DFT results

[r2SCAN+SOC] Mo5B6 in Cmmm, V substituting for Mo (site 1 of 3), 20% V: N(E) within ~0.4 eV of EF = 0.391 states/eV per atom